HSE06 gives a (0001) film of Ca2Mg4Zn (about 15 Å thick (on the ordered crystal's own axes), with Cd for the outermost Mg) a work function Φ of 4.01 eV.
optB88-vdW gives Nb substituting for Ta in C15 TaV2 (Fd-3m) (1 in 8) (remark: doubtful: it includes the strain energy of another functional's geometry) a substitutional energy of 0.16 eV.
PBEsol gives a neutral H interstitial in RuPt2 (I4/mmm) (27-atom cell, Ru-rich) a defect formation energy of 0.64 eV.
HSE06 gives TaPt2Si3(010) (Pmc21) (9.3 Å film) a calculated energy gap of 0.00 eV.
r2SCAN predicts that Cu2SnS2Se(110) (Cmc21) (5.8 Å film) has a calculated energy gap of 0.79 eV.
r2SCAN+SOC predicts that Ca6Pd5Ag(010) (Cmmm) (7.4 Å film) has a work function Φ of 3.03 eV.
TM gives S at the Br position in H4CoO2Br2 (C2/m) (1 in 6) (remark: doubtful) a calculated maximum bandgap in the neighbourhood of the Fermi energy of 0.406 eV.
PBEsol predicts that Ga7Al7O12F2 (R-3) (far pair) (remark: doubtful) has a pair interaction energy (negative = attractive) of 0.317 eV.
r2SCAN+D3(BJ)-ATM gives a neutral Hf vacancy defect (site 2 of 4) in Hf4TaC3N2 (Cm) (30-atom cell) a DOS within ~0.4 eV of EF of 0.181 states/eV per atom.
LDA predicts that a neutral Ga vacancy defect in Mg5In2Ga (C2/m) (32-atom cell, from the pure elements) (remark: doubtful: it includes the strain energy of another functional's geometry) has a defect formation energy of 1.24 eV.
r2SCAN gives V4AgS8(001) (I-4m2) (4.8 Å film) a DOS within ~0.2 eV of EF of 0.577 states/eV per atom, a spin polarization around the Fermi energy of 100 % and a largest single-site spin moment (m_max) of 1.365 μ_B.
r2SCAN gives a neutral La vacancy defect in La2ZnGe (Fm-3m) (32-atom cell) a mean outward relaxation of the nearest neighbours around the defect of 0.069 Å and a maximum displacement of a host atom from its unrelaxed position of 0.286 Å.